## TiPdAu$_4$ (space group C2/m)
r2SCAN results
atomic volume: 17 Å3/atom

## Pt14CuGe (space group Cmmm)
r2SCAN results
atomic volume: 15 Å3/atom

## Cs2NpO2(SO4)2 (space group P21/c)
r2SCAN results
atomic volume: 18 Å3/atom

## Zr$_3$Pd$_2$Zn$_4$ (space group Cccm)
r2SCAN results
atomic volume: 17 Å3/atom

## Mg$_2$Co$_5$NiB$_2$ (space group P4/mbm)
r2SCAN results
atomic volume: 11 Å3/atom

## ReSbO$_6$ (space group P2$_1$/m)
r2SCAN results
atomic volume: 12 Å3/atom

## Rb$_2$LaYS$_4$ (space group P2/m)
r2SCAN+rVV10 results
atomic volume: 29 Å3/atom

## SrLa$_4$N$_5$ (space group Immm)
r2SCAN results
atomic volume: 19 Å3/atom

## Pt$_6$GaAl (space group P4/mmm)
r2SCAN results
atomic volume: 15 Å3/atom

## RbIrHCl$_6$ (space group Pm)
r2SCAN+rVV10 results
atomic volume: 25 Å3/atom

## Li₂Ba₂CeSe₅ (space group C2/m, no. 12)
r2SCAN+rVV10 results
atomic volume: 27 Å3/atom

## LiTlTc$_2$O$_8$ (space group C2/m)
r2SCAN results
atomic volume: 17 Å3/atom

## K$_2$PrErS$_4$ (space group P2/m)
r2SCAN+rVV10 results
atomic volume: 26 Å3/atom

## Cs2CaZnBi2 (space group Ibam)
r2SCAN+rVV10 results
atomic volume: 39 Å3/atom

## Co$_3$Ni$_2$Ir$_2$ (space group C2/m)
r2SCAN results
atomic volume: 12 Å3/atom

## Y$_3$Ni$_4$Ga$_4$ (space group I$\bar{4}$3m)
r2SCAN results
atomic volume: 17 Å3/atom